InLiF4 in I41/a, tetragonal, temperature: 300 by Boltzmann equation in PET-MAD, on a structure that the potential relaxed and DFT didn't => off-diagonal fraction κ_OD/κ_L at room temperature (phonon Boltzmann transport, MLFF) 17.30 %, proportion of heat-carrying phonon scattering due to 4-phonon interactions at room temperature (Peierls-Boltzmann equation, machine-learning force field) 7.4 %, phonon mean free path at which the normalized cumulative κ_L reaches 0.5 (BTE with an MLFF, T = 300 K) 12.3 nm, κ_ph(300 K) along a from Boltzmann transport with a machine-learned force field 3.65 W/mK, lattice thermal conductivity along the b axis at room temperature from the Boltzmann transport equation with a machine-learning potential 3.65 W/mK, c-axis lattice thermal conductivity at room temperature from the Boltzmann transport equation with a machine-learned potential 3.70 W/mK
TiLiOF3 in P21, monoclinic by r2SCANh => magnetic moment per atom 0.00 Bohr magnetons per atom
TaSn3Se2 in P63/mmc, hexagonal by rev-vdW-DF2 => magnetic moment per atom 0.00 Bohr magnetons per atom
ZrNiH3 in Cmcm by r²SCAN => ρ 6.45 g/cm^3, ΔE vs. competing phases -99 meV atom⁻¹, cohesive energy (E_coh) 3.95 eV/atom, electronic DOS g(E_F) 0.25 per eV per atom
SnIn2Sb2Te2 in R-3m, rhombohedral, no spin by r²SCAN => V/N 31.1 A^3/atom
Cu2ZnGeTe4 in Pc, temperature: 600, bands: hse06, carriers: holes, doping: 19 by strained cells' levels (r2SCAN, without spin-orbit coupling) => hole deformation potential 2.5 eV
AuTi3N in Pm-3m, cubic by PBEsol => bulk modulus K 198 GPa
PtSi2 in Pnnm, spin-orbit: if heavy by Eliashberg theory (on r2SCAN's linear response, with PBEsol's spin-orbit correction) => T_c (isotropic Migdal–Eliashberg) 0.4 K, superconducting transition temperature from anisotropic Eliashberg theory in r2SCAN, including any correction for spin-orbit coupling 0.5 K, λ_e-ph 0.41, α²F-weighted log-average phonon energy from r2SCAN, including any correction for SOC 17.8 meV, Sommerfeld constant from r2SCAN with any spin-orbit coupling correction included 3.36 mJ/(mol K²), clean-limit London penetration depth (r2SCAN, with any spin-orbit correction) 62 nm
VTaO4 in Cmmm, orthorhombic by r2SCAN+U => ρ 7.36 g/cm^3
CuDyO3 in Pnma, orthorhombic by r2SCAN+U+rVV10 (remark: 4f levels left out) => calculated Kane energy at the minimum direct band gap 0.49 eV, calculated energy of the absorption threshold above the fundamental gap 0.15 eV
V4SrO9 in P4/n, tetragonal, temperature: 300 by Boltzmann equation in PET-OMat, on a structure that the potential relaxed and DFT didn't (remark: without scattering by spins) => lattice thermal conductivity along the b axis at room temperature from the Boltzmann transport equation with a machine-learning potential 5.61 W/mK, c-axis lattice thermal conductivity at room temperature from the Boltzmann transport equation with a machine-learned potential 2.73 W/mK
Al2Sc2MgBaSi2O12 in C2, monoclinic by r²SCAN => calculated min. direct gap 5.41 eV
BeV2O4 in P21/c by r2SCAN+U => bulk modulus K 212 GPa
Cs2GeCl2F2 in Pnma, orthorhombic by DD-r2SCANH with spin-orbit coupling => calculated bandgap 6.89 eV
Ta2Lu3NaRb4O12 in P21212, orthorhombic, gap: HSE06, wavelength: 589, thickness: 500 by r2SCAN with independent particles and HSE06's gap, at 589 nm => sub-direct-gap refractive index n(589 nm) 1.84, double refraction at 589 nm (if that is longer than the direct-gap wavelength) 0.073
RuLa2N3 (010) in C2/c, monoclinic by r2SCAN+rVV10 => surface formation energy 1.14 J m-2
Be2Si2As3P in C2 by perturbation theory (r2SCAN) => ion-clamped dielectric constant passed to AMSET 9.4
MnFeO3 in Ibca by r2SCAN+U (remark: the magnetic order is undecided) => site magnetic moment (max.) 3.98 μB, magnetization 0.00 T, energy gain of the FM state over the most stable alternative spin configuration -71 meV per magnetic atom
Bi2Ti2O7 in P41212 by r2SCAN+rVV10 => calculated bandgap 2.92 eV [expt.: Bi2Ti2O7 (Fd-3m): band gap 3.0 eV]
CdAlSbTe in R3m by r2SCAN's bands fitted to HSE06's (with spin-orbit coupling) => band-gap energy of the bands employed, from HSE06 with spin-orbit coupling (SOC) 1.52 eV
W3B4 in P-4m2, tetragonal by r²SCAN => calculated bandgap 0.00 eV
TiMn2O6 in C2/m, monoclinic by r2SCAN+U, with HSE06's ε∞ => ε(0) 28.0
Te3S in P3121, trigonal by HSE06 => calculated min. direct gap 1.23 eV
Cu4Pd4Ba5 in Pmma, orthorhombic by r2SCAN+rVV10 => formation energy from the elements -0.31 eV/atom
Ti2CaO5 in Pmmn, orthorhombic by r²SCAN => bulk modulus K 73 GPa
GaZnON in P3m1, trigonal by r²SCAN => V/N 11.6 A^3/atom
Nb3ZrO in P4/nmm, tetragonal by r²SCAN => formation energy from the elements -1.08 eV/atom
ordered AgIn0.5Ga0.5Te2 in I-4, tetragonal, temperature: 900, bands: hse06, carriers: holes, doping: 19 by perturbation theory (r2SCAN) => ion-clamped dielectric constant passed to AMSET 9.8
AlNaSbAs3 in Pnma, orthorhombic by r2SCAN+rVV10 => shear modulus of elasticity 23 GPa, elastic modulus 57 GPa
CeBaAs2 in Fd-3m, cubic, temperature: 600, bands: hse06, carriers: holes, doping: 19 by AMSET without the carriers' screening of phonons (r2SCAN's bands fitted to HSE06's, with spin-orbit coupling) => S (AMSET, p = 10¹⁹ cm⁻³, T = 600 K) 522 μV/K, p-type PF_max (AMSET, 600 K) 26.2 μW/(cm K²), peak thermoelectric power factor (PF) for holes along the most favorable axis calculated with AMSET at 600 K 26.2 μW/(cm K²), thermoelectric power factor (PF) anisotropy ratio, best/worst axis, with hole doping optimized for the best axis (AMSET, T = 600 K) 1.0, p-type zT_max at 600 K for an assumed κ_lat 0.89
HgZnGeS4 in I-4, (114) surface by r²SCAN => surface formation energy 0.53 J m-2
Ti7Mg14O12N9 in P-3m1, trigonal by r²SCAN => V/N 9.4 A^3/atom